First-principles data

According to ωB97X-D3(BJ), gaseous SiMe(OH)2 (name: dihydroxo(methyl)silicon) has a vibrational zero-point energy of 1.766 eV.
At the ωB97X-D3(BJ) level, gaseous MoCp(allyl)(CO)⁻ (doublet, anion of: (allyl)(carbonyl)(cyclopentadienyl)molybdenum) shows a vibrational zero-point energy of 4.402 eV.
At the ωB97X-D3(BJ) level, gaseous HfCp(NH2)3⁻ (doublet, anion of: triamido(cyclopentadienyl)hafnium) (remark: the ion is at best metastable) shows a vibrational zero-point energy of 4.284 eV.
According to ωB97X-D3(BJ), gaseous Pt(CO)2(NH3)⁻ (doublet, in loosely held pieces, anion of: amminedicarbonylplatinum) has a vibrational zero-point energy of 1.382 eV.
According to ωB97X-D3(BJ), gaseous Al(NCO)⁻ (doublet, anion of: (isocyanato)aluminium) (remark: more diffuse functions might bind the anion more) has a vibrational zero-point energy of 0.344 eV, a minimum harmonic frequency ω_min of 60 cm^-1 and a harmonic wavenumber of the highest-frequency mode of 2310 cm^-1.
At the ωB97X-D3(BJ) level, gaseous Ga(allyl)3⁺ (doublet, cation of: tris(allyl)gallium) shows a vibrational zero-point energy of 5.752 eV.
At the ωB97X-D3(BJ) level, gaseous MnBr2 (name: manganese dibromide) shows a vibrational zero-point energy of 0.046 eV.
At the ωB97X-D3(BJ) level, gaseous Sn(tBu)(NMe2)2⁺ (singlet, cation of: (tert-butyl)bis(dimethylamido)tin) shows a vibrational zero-point energy of 7.848 eV.